First-principles data

| Crystal | System | Theory | Remark | Result |
|---|---|---|---|---|
| clean (100)-oriented TiN surface | reaction MoCl5 → MoCl4* + Cl* at a full inhibitor layer of isopropanol (bound by iPrOH → C3H7O* + ½ H2; 5.0 per nm²), lateral cell area: 1.78 nm² | optB88-vdW//r²SCAN+rVV10 | not checked against measurements; from a constrained structure, not a true saddle | transition-state energy relative to the separated reactants -1.52 eV; change in transition-state energy on inhibition, inhibited minus uninhibited, most favourable site on each surface 3.54 eV |
| amorphous HfO2 with 6.7 OH per nm² | reaction [C6H4N3]* + Hf(NMe2)4 → NMe2* + [C6H4N3]Hf(NMe2)3* (Hf(NMe2)4 = tetrakis(dimethylamido)hafnium) at a full inhibitor layer of benzotriazole (bound by benzotriazole + OH* → C6H4N3* + H2O; 4.2 per nm²), 1.19 nm² cell | ωB97M-V//r²SCAN+rVV10 | not checked against measurements; from a constrained structure, not a true saddle; one patch of a glass that a learned potential made | transition-state energy relative to the separated reactants 1.41 eV; reaction barrier from the adsorbed state 2.39 eV |
| bare Cu(100) | reaction [C6H6N]* + Hf(NMe2)4 → NMe2* + [C6H6N]Hf(NMe2)3 (Hf(NMe2)4 = tetrakis(dimethylamido)hafnium) at a full inhibitor layer of aniline (bound by aniline → C6H6N* + ½ H2; 3.9 per nm²), 1.01 nm² cell | r²SCAN+rVV10 | not checked against measurements; a surface atom is drawn up, over an unknown barrier; an inhibitor lifts off the surface, over an unknown barrier; an unconfirmed saddle | transition-state energy relative to the separated reactants 1.41 eV; reaction barrier from the adsorbed state 2.21 eV |
| clean tungsten (110) surface | reaction Hf(MeCp)2Me2 → C14H19Hf* + H* (by C-H scission; Hf(MeCp)2Me2 = dimethylbis(methylcyclopentadienyl)hafnium) at a full inhibitor layer of bis(dimethylamino)dimethylsilane (bound by SiMe2(NMe2)2 → SiC4H12N* + C2H6N*; 1.3 per nm²), lateral cell area: 1.48 nm² | rev-vdW-DF2//r²SCAN+rVV10 | not checked against measurements; the inhibitors move aside, over an unknown barrier | transition-state energy relative to the separated reactants 1.09 eV; reaction barrier from the adsorbed state 1.67 eV; change in transition-state energy on inhibition, inhibited minus uninhibited, most favourable site on each surface 3.16 eV; energy of the adsorbed products relative to the separated reactants 0.35 eV |
| clean ruthenium (0001) surface | reaction TiBr4 → TiBr3* + Br* at a full inhibitor layer of (dimethylamino)trimethylsilane (bound by SiMe3(NMe2) → SiC5H14N* + ½ H2; 1.9 per nm²), lateral cell area: 1.57 nm² | optB88-vdW//r²SCAN+rVV10 | not checked against measurements; the inhibitors move aside, over an unknown barrier; the top may be a constrained point on the way into the layer | transition-state energy relative to the separated reactants -0.54 eV; change in transition-state energy on inhibition, inhibited minus uninhibited, most favourable site on each surface 3.06 eV |